crystal	symmetry	theory	remark	highest zone-center phonon frequency [cm⁻¹]
orthorhombic ordered SnSe0.8Te0.2	Immm	PET-OMat-S (machine-learned potential)	without LO-TO splitting	141
cubic IrCoZnGa	F-43m	PET-OMat-S (machine-learned potential)	without LO-TO splitting	218